DFT results

Compound  Case  Method  Remark  Result
bare, unpassivated (0001) surface of the α polymorph of Al<sub>2</sub>O<sub>3</sub>  surface Al atom (bonded to 3 O, and to C of the adsorbate; 0.3 Å above the adsorbate-free surface's top heavy atom) beside intact adsorbed BMe3, θ = 0.73 nm⁻²  r2SCAN ΔSCF on r2SCAN+rVV10 geometries  its lab check passed, but had no case like this; its calibration, in a metal, may not carry over  core-level Al 2p3/2 binding energy (from the vacuum level of the adsorbate-free surface, calibrated to one measured line) 79.05 eV
pristine aluminum (111) substrate  surface Al atom (bonded to 7 Al, and to F of the adsorbate; 0.1 Å above the adsorbate-free surface's top heavy atom) beside reacted ClF3 (split into Cl (on Al) and 3 × F (on Al)), θ = 0.91 nm⁻²  r2SCAN ΔSCF on r2SCAN+rVV10 geometries  its lab check passed, but had no case like this; other products may be lower  core-level Al 2p3/2 binding energy (from the Fermi level, calibrated to one measured line) 73.38 eV; core-level Al 2p3/2 binding-energy shift (relative to the substrate's own line) 0.73 eV; initial-state part of the Al 2p3/2 shift (relative to the substrate's own line) 0.76 eV; final-state (screening) part of the Al 2p3/2 shift (relative to the substrate's own line) -0.03 eV